Computed values

amorphous oxide of Ga and Zn in the atomic ratio 1:1, H atom (neighbours Zn at 1.78 Å (which has 3 O), Zn at 1.80 Å (3 O); nearest O at 2.45 and 2.48 Å; H at 1.52 Å) at an O vacancy holding two H (charge +1; as two H on metals; the missing O was bonded to 2 Ga and 1 Zn; nearest metals Ga at 2.0 Å, Zn at 2.0 Å, Ga at 2.4 Å, Zn at 3.1 Å and Ga at 3.2 Å) / LAK on r2SCAN geometries (remark: a learned potential made the glass; the structure isn't a minimum in HSE06; this form is never the stable one in HSE06) / integrated s spin density within the atom's PAW sphere: 0.121 electrons
low-density non-crystalline InGaZnO4 (mass density 4.75 g/cm³), Ga atom (neighbours O at 1.83, 1.83, 1.84 and 1.86 Å; nearest metal In at 2.98 Å; 3.48 Å from the defect) at interstitial H (charge 0; as H on metal; nearest metals Zn at 1.6 Å, Ga at 3.5 Å, Ga at 4.1 Å, Ga at 4.2 Å and In at 4.4 Å) / LAK on r2SCAN geometries (remark: a learned potential made the glass; this form is never the stable one in HSE06) / integrated s spin density within the atom's PAW sphere: -0.002 electrons / p-projected spin density integrated over the atomic PAW sphere: -0.002 electrons / d spin density integrated over the atom's PAW sphere: 0.003 electrons
amorphous In-Ga-Zn-O (In:Ga:Zn = 2:1:2), O atom (neighbours Ga at 1.87 Å (which has 4 O), Zn at 2.10 Å (4 O), In at 2.26 Å (5 O), In at 2.30 Å (4 O); 2.08 Å from the defect) at an O vacancy (charge +1; the missing O was bonded to 2 In and 1 Ga; nearest metals In at 1.7 Å, In at 2.1 Å, Ga at 2.1 Å, Ga at 3.2 Å and Zn at 3.4 Å) / LAK on r2SCAN geometries (remark: a learned potential made the glass; it may ionize in a larger cell; this form is never the stable one in HSE06) / integrated s spin density within the atom's PAW sphere: 0.007 electrons / p-projected spin density integrated over the atomic PAW sphere: 0.059 electrons
amorphous In-Ga-Zn oxide (In:Ga:Zn = 3:1:1), In atom (neighbours O at 2.15, 2.18, 2.18, 2.20, 2.23 and 2.41 Å; nearest metal Zn at 3.11 Å; 5.15 Å from the defect) at an O vacancy (charge +1; the missing O was bonded to 2 In and 1 Zn; nearest metals In at 1.5 Å, In at 2.5 Å, Zn at 2.7 Å, Ga at 3.2 Å and In at 3.5 Å) / r²SCAN (remark: a learned potential made the glass; this form is never the stable one in HSE06) / integrated s spin density within the atom's PAW sphere: 0.003 electrons / p-projected spin density integrated over the atomic PAW sphere: 0.002 electrons / d spin density integrated over the atom's PAW sphere: 0.001 electrons
amorphous In-Ga-Zn-O (In:Ga:Zn = 2:3:1), O atom (neighbours Ga at 1.87 Å (which has 4 O), Zn at 1.93 Å (4 O), Zn at 1.95 Å (4 O), In at 2.41 Å (5 O); 2.82 Å from the defect) at an O vacancy (charge +1; the missing O was bonded to 2 In, 1 Ga and 1 Zn; nearest metals In at 1.9 Å, Zn at 2.2 Å, In at 2.4 Å, Ga at 2.6 Å and Ga at 3.7 Å) / HSE06 on r2SCAN geometries (remark: a learned potential made the glass; it may ionize in a larger cell; this form is never the stable one in HSE06) / integrated s spin density within the atom's PAW sphere: 0.013 electrons / p-projected spin density integrated over the atomic PAW sphere: 0.052 electrons
amorphous In-Ga-Zn-O (In:Ga:Zn = 1:1:2), Zn atom (neighbours O at 1.90 and 1.95 Å; nearest metal Ga at 2.82 Å; 1.78 Å from the defect) at an O vacancy holding one H (charge 0; as H on metal; the missing O was bonded to 1 Ga and 3 Zn; nearest metals Zn at 1.8 Å, Ga at 1.8 Å, Zn at 2.9 Å, Zn at 3.4 Å and Zn at 3.4 Å) / HSE06 on r2SCAN geometries (remark: a learned potential made the glass; this form is never the stable one in HSE06) / integrated s spin density within the atom's PAW sphere: 0.063 electrons / p-projected spin density integrated over the atomic PAW sphere: 0.057 electrons / d spin density integrated over the atom's PAW sphere: 0.014 electrons
amorphous In-Ga-Zn-O (In:Ga:Zn = 1:1:4), H atom (neighbours Zn at 1.71 Å (which has 3 O), In at 1.98 Å (5 O); nearest O at 2.46 and 2.57 Å) at interstitial H (charge 0; as H on metal; nearest metals Zn at 1.7 Å, In at 2.0 Å, Zn at 2.7 Å, In at 2.8 Å and Zn at 3.2 Å) / LAK on r2SCAN geometries (remark: a learned potential made the glass; the structure isn't a minimum in HSE06; this form is never the stable one in HSE06) / integrated s spin density within the atom's PAW sphere: 0.096 electrons
amorphous In-Ga-Zn oxide (In:Ga:Zn = 1:3:2), Ga atom (neighbours O at 1.80, 1.84 and 1.84 Å; nearest metal Ga at 3.01 Å; 1.86 Å from the defect) with the most spin in its sphere at an O vacancy (charge +1; the missing O was bonded to 1 In and 2 Ga; nearest metals Ga at 1.8 Å, Ga at 1.9 Å, In at 2.7 Å, Zn at 3.4 Å and In at 3.5 Å) / r²SCAN (remark: a learned potential made the glass; this form is never the stable one in HSE06) / integrated s spin density within the atom's PAW sphere: 0.044 electrons / p-projected spin density integrated over the atomic PAW sphere: 0.073 electrons / d spin density integrated over the atom's PAW sphere: 0.012 electrons
amorphous In-Ga-Zn-O (In:Ga:Zn = 4:1:1), Zn atom (neighbours O at 1.92, 1.93, 1.97 and 2.13 Å; nearest metal Zn at 3.09 Å; 2.26 Å from the defect) at interstitial H (charge 0; as H on metal; nearest metals Zn at 1.8 Å, Zn at 2.3 Å, Zn at 2.3 Å, Ga at 2.3 Å and Ga at 2.5 Å) / HSE06 on r2SCAN geometries (remark: a learned potential made the glass; the structure isn't a minimum in HSE06; this form is never the stable one in HSE06) / integrated s spin density within the atom's PAW sphere: -0.003 electrons / p-projected spin density integrated over the atomic PAW sphere: -0.004 electrons / d spin density integrated over the atom's PAW sphere: 0.004 electrons
amorphous Ga2O3, Ga atom (neighbours O at 1.90, 1.94, 1.95, 1.97 and 1.98 Å; nearest metal Ga at 2.76 Å; 4.47 Å from the defect) at an O vacancy (charge +1; the missing O was bonded to 3 Ga; nearest metals Ga at 1.9 Å, Ga at 2.3 Å, Ga at 2.9 Å, Ga at 3.2 Å and Ga at 3.5 Å) / r²SCAN (remark: a learned potential made the glass; this form is never the stable one in HSE06) / integrated s spin density within the atom's PAW sphere: 0.001 electrons / p-projected spin density integrated over the atomic PAW sphere: -0.001 electrons / d spin density integrated over the atom's PAW sphere: 0.000 electrons
amorphous oxide of Ga and Zn in the atomic ratio 5:1, Ga atom (neighbours O at 1.83, 1.86, 1.87 and 1.90 Å; nearest metal Ga at 2.97 Å; 4.62 Å from the defect) at an O vacancy holding one H (charge 0; as H on metal; the missing O was bonded to 3 Ga; nearest metals Ga at 1.7 Å, Ga at 1.8 Å, Ga at 2.0 Å, Ga at 3.2 Å and Ga at 3.5 Å) / HSE06 on r2SCAN geometries (remark: a learned potential made the glass; this form is never the stable one in HSE06) / integrated s spin density within the atom's PAW sphere: 0.006 electrons / p-projected spin density integrated over the atomic PAW sphere: 0.005 electrons / d spin density integrated over the atom's PAW sphere: 0.001 electrons
amorphous In-Ga-Zn oxide (In:Ga:Zn = 1:2:1), In atom (neighbours O at 2.10, 2.21, 2.28 and 2.46 Å; nearest metal Ga at 2.87 Å; 2.55 Å from the defect) with the most spin in its sphere at an O vacancy holding one H (charge 0; as H on metal; the missing O was bonded to 1 In and 2 Ga; nearest metals Ga at 1.9 Å, In at 2.6 Å, Ga at 2.7 Å, In at 3.0 Å and In at 3.6 Å) / LAK on r2SCAN geometries (remark: a learned potential made the glass; this form is never the stable one in HSE06) / integrated s spin density within the atom's PAW sphere: 0.244 electrons / p-projected spin density integrated over the atomic PAW sphere: 0.097 electrons / d spin density integrated over the atom's PAW sphere: -0.009 electrons